Computed values

* Ta2NbC3 (10-10) in P-3m1, 8.2 Å thick film: PET-OMAD-S (machine-learned potential) E_surf 3.63 J m-2
* hexagonal magnesium diboride (11-20), 4.6 Å thick film: PBE+D3(BJ) (remark: doubtful: it includes the strain energy of another functional's geometry) E_surf 3.04 J m-2
* ordered AlAs0.5P0.5 (010) in Pmc2_1, 6.8 Å thick film: MACE-MPA-0 (machine-learned potential) E_surf 0.62 J m-2
* Ba2Si3Ge in Imm2, (010) surface, 9.4 Å film: PET-OMAD-S (machine-learned potential) E_surf 0.69 J m-2
* face-centered cubic palladium (110), 9.6 Å thick film: DFT (LDA) (remark: doubtful: it includes the strain energy of another functional's geometry) E_surf 2.21 J m-2; vs observed: Pd (fcc, Fm-3m): mean surface energy 2.1 J/m²
* NiPd in R-3m, (11-20) surface, 7.9 Å film: DFT (PBE) (remark: doubtful: it includes the strain energy of another functional's geometry) E_surf 1.67 J m-2
* eta-AuSn4 (001) in Ccce, 13.3 Å thick film: rev-vdW-DF2 (remark: doubtful: it includes the strain energy of another functional's geometry) E_surf 0.65 J m-2
* ilmenite-type lithium niobate (0001) in R-3, 14.2 Å thick film: DFT (PBE) (remark: doubtful: it includes the strain energy of another functional's geometry) E_surf 0.32 J m-2